amorphous HfO2 with 6.7 OH per nm², after replacing 3.3 OH per nm² by Br, 1.20 nm² cell / r2SCAN+rVV10 (remark: a rebuilt layer, which a real surface needn't reach; one patch of a glass that a learned potential made) / surface-modification-induced change in vacuum level relative to the electrostatic potential at the slab center 1.56 eV
HCl-adsorbed bixbyite Y2O3(111) (4.6 HCl/nm², initially bare), 1.94 nm² cell / HSE06//r2SCAN+rVV10 (remark: a rebuilt layer, which a real surface needn't reach) / surface-modification-induced change in vacuum level relative to the electrostatic potential at the slab center 0.76 eV
InGaZnO4 (amorphous, initially bare) after HBr adsorption to a surface coverage of 3.4 per square nanometer, 1.16 nm² cell / rev-vdW-DF2//r2SCAN+rVV10 (remark: a rebuilt layer, which a real surface needn't reach; one patch of a glass that a learned potential made) / surface-modification-induced change in vacuum level relative to the electrostatic potential at the slab center -0.39 eV
NH2/NH3-terminated AlN(0001) (3:1, one ligand on every top Al) after NH2-to-F exchange at 9.0 sites/nm², 1.00 nm² cell / r2SCAN+rVV10 (remark: the polar slab has an unscreened field) / surface-modification-induced change in vacuum level relative to the electrostatic potential at the slab center 1.78 eV
rutile-type TiO2(110) slab with 7.8 HF per nm² adsorbed on its originally bare surface, 1.15 nm² cell / rev-vdW-DF2//r2SCAN+rVV10 (remark: a rebuilt layer, which a real surface needn't reach; sensitive to the slab's thickness) / surface-modification-induced change in vacuum level relative to the electrostatic potential at the slab center -0.04 eV
α-quartz SiO2(0001) with 9.7 geminal silanols per nm², after adsorbing 5.6 HF per nm², 1.44 nm² cell / r2SCAN+rVV10 / surface-modification-induced change in vacuum level relative to the electrostatic potential at the slab center -0.07 eV
hydroxylated (111) surface of bixbyite In2O3 with 3.4 bridging OH groups per nm², following adsorption of 2.3 HF per nm², 1.78 nm² cell / rev-vdW-DF2//r2SCAN+rVV10 (remark: a rebuilt layer, which a real surface needn't reach) / surface-modification-induced change in vacuum level relative to the electrostatic potential at the slab center 1.10 eV
Si0.5Ge0.5(100)-(2×1) with one H per dimer atom, after F substitution of 4.9 H per nm², 1.23 nm² cell / RPBE//r2SCAN+rVV10 (remark: a rebuilt layer, which a real surface needn't reach; one random arrangement of the alloy; r2SCAN+rVV10 missed its lab check on level shifts) / surface-modification-induced change in vacuum level relative to the electrostatic potential at the slab center 0.78 eV
reorganized amorphous Si3N4 surface with NH2 and NH terminations after HF adsorption to a coverage of 0.9 nm⁻², 1.16 nm² cell / HSE06//r2SCAN+rVV10 (remark: a rebuilt layer, which a real surface needn't reach; one patch of a glass that a learned potential made) / surface-modification-induced change in vacuum level relative to the electrostatic potential at the slab center -0.18 eV
initially bare diamond(100), with symmetric dimers (2×1), after adsorbing 11.9 H per nm², 1.01 nm² cell / HSE06//r2SCAN+rVV10 (remark: r2SCAN+rVV10 missed its lab check on level shifts; r2SCAN+rVV10's magnetism here may be an artefact) / surface-modification-induced change in vacuum level relative to the electrostatic potential at the slab center -2.10 eV
Cl-passivated Si(111) (one Cl per top Si atom) in which 2.6 Cl/nm² have been swapped for F, 1.15 nm² cell / HSE06//r2SCAN+rVV10 (remark: r2SCAN+rVV10 missed its lab check on level shifts) / surface-modification-induced change in vacuum level relative to the electrostatic potential at the slab center 0.22 eV
hydroxylated wurtzite ZnO(0001), with 5.6 bridging OH per nm², after adsorbing 0.9 HCl per nm², 1.08 nm² cell / RPBE//r2SCAN+rVV10 (remark: a rebuilt layer, which a real surface needn't reach; the polar slab has an unscreened field) / surface-modification-induced change in vacuum level relative to the electrostatic potential at the slab center 1.25 eV